compound, symmetry, functional, result
Y2Zn3In3, Pmmm, r2SCAN, NN Zn–In separation 3.03 angstrom; distance between nearest zinc atoms 3.05 angstrom; NN Y–Zn separation 3.08 angstrom; distance between nearest indium atoms 3.11 angstrom
ZrScCa2Sb4, #10, r²SCAN+rVV10, imaginary part of the interband dielectric function at 0.5 eV 20; imaginary part of the interband dielectric function at 0.75 eV 16; imaginary part of the interband dielectric function at 1 eV 18; imaginary part of the interband dielectric function at 1.25 eV 16; imaginary part of the interband dielectric function at 1.5 eV 14; imaginary part of the interband dielectric function at 2 eV 8.5